Simulation summary

DFT (PBEsol) run on Ag₅Pd [Cmmm] finished: volume = 16.2 Å³/atom
DFT (PBEsol) run on ZnAl2O4 spinel [Fd-3m], Ir substituting for Zn, 1 in 8 finished: net spin moment of the cell = 3 μB, largest spin moment on one atom = 1.645 μB
r2SCAN+rVV10 run on HfN₆Ti₅ [P4/mmm], O-for-N substitution (O_N) (site 3 of 4), 1-in-24 replacement finished: density of states within about 0.4 eV of the Fermi level = 0.401 states/eV per atom
HISS run on KLiO (001) surface [Cmce], t_film = 12.8 Å finished: electron affinity = 1.54 eV
mTASK run on CaMnIn4S8 [R3m], Ga substituting for In (4-fold site), 1 in 8 (remark: not the ground state) finished: density of states within about 0.4 eV of the Fermi level = 0.026 states/eV per atom, spin polarisation near the Fermi level = 98.19 %, net spin moment of the cell = 10 μB, largest spin moment on one atom = 4.596 μB
PET-OMat-S (machine-learned potential) run on RuCo2Ni2Al5 [Amm2], (010) surface, 8.0 Å film finished: surface energy = 1.91 J/m2
r2SCAN meta-GGA run on ordered AlP₀.₅As₀.₂₅Sb₀.₂₅ [P3m1] finished: hole mass (harmonic mean over directions) = 0.292 m_e
r2SCAN meta-GGA run on Al₁₆Ir₇Ti₆ [Fm3̄m], Ni-for-Al substitution (Ni_Al) (13-fold site), 1-in-16 replacement finished: lattice constant a = 12.04 Å, mean distance from the doped site to its 13 nearest neighbours = 2.807 Å, change in volume per atom = -0.955 %
HSE06+D3 run on As₂SSe₂ [R3̄m], 2D form, 1 ML finished: cleavage energy = 0.25 J/m2
r2SCAN meta-GGA run on tantalum diselenide, 2D form finished: lattice constant a = 3.470 Å, height between the outermost atoms = 3.319 Å
DFT-LDA run on InGa2As3 [P1], Sn substituting for In, 1 in 6 (remark: doubtful: it includes the strain energy of another functional's geometry) finished: substitution energy = 0.63 eV
DFT (PBEsol) run on AlGa₂LaMg [I4̄m2], neutral Mg antisite on the Ga site (Mg_Ga), 25-atom host supercell finished: density of states within about 0.4 eV of the Fermi level = 0.404 states/eV per atom